Within DFT-r2SCAN, an O atom (bonded to 2 Ga and 1 Zn; 3.00 Å from the defect) at an O vacancy holding two H (charge +2; as one H on metal and a hydroxyl; the missing O was bonded to 1 In, 1 Ga and 1 Zn; nearest metals Ga at 1.8 Å, In at 2.1 Å, Zn at 2.6 Å, Ga at 3.1 Å and Zn at 3.8 Å) in low-density amorphous InGaZnO4 (4.75 g/cm³) (remark: such values missed their lab check; a learned potential made the glass) is found to have a nuclear quadrupole coupling constant C_Q of ¹⁷O of 5.47 MHz and an electric-field-gradient (EFG) asymmetry η of 0.42.